DFT results

- Ta2AsPO10 (C2): PBEsol0 (remark: doubtful: it includes the strain energy of another functional's geometry) alloy formation enthalpy from the C2/c parent compounds TaPO5 and TaAsO5 4.258 meV per atom